Simulation summary

1. anatase TiO2 supercell of 16 formula units with 1 Y and 1 P substituting for Ti, minimum-energy configuration among those sampled, fully optimized, Pm symmetry, axes as in undistorted anatase, ordered a ≤ b: DFT-PBEsol (remark: not checked against measurements; includes local shifts around the defects) avg. Ti polar shift ∥ a 0.000 Å, average polar shift of Ti in the b direction 0.005 Å, average Ti polar off-centering along c 0.000 Å
2. (Sr, Hf) co-substituted perovskite BaTiO3 (1 Sr on Ba sites and 1 Hf on Ti sites per 8 formula units), stress-free crystal modeled by one SQS with R3m symmetry, pseudocubic lattice constants a ≤ b ≤ c: DFT-PBEsol (remark: not checked against measurements; includes local shifts around the defects) avg. Ti polar shift ∥ a 0.100 Å, average polar shift of Ti in the b direction 0.100 Å, average Ti polar off-centering along c 0.100 Å
3. zinc-doped TiO2 in the rutile phase (1 Zn replacing Ti, 1 Zn interstitial, 8-f.u. cell), lowest-energy arrangement identified, zero stress, space group P1, ideal rutile cell setting with a ≤ b: r2SCAN+rVV10 (remark: not checked against measurements; functionals give different forms of the rutile cell; functionals disagree on whether it's polar; undoped rutile TiO2 comes out much too soft; includes local shifts around the defects) avg. Ti polar shift ∥ a 0.051 Å, average polar shift of Ti in the b direction 0.025 Å, average Ti polar off-centering along c 0.021 Å
4. periodic anatase TiO2/HfO2 (001) heterostructure, superlattice of 5 and 1 alternating cation planes, stress-free, space group C2, ideal parent anatase axes, a ≤ b: DFT-PBEsol (remark: not checked against measurements; functionals disagree on whether it's polar; its symmetry isn't settled) avg. Ti polar shift ∥ a 0.009 Å, average polar shift of Ti in the b direction 0.009 Å, average Ti polar off-centering along c 0.000 Å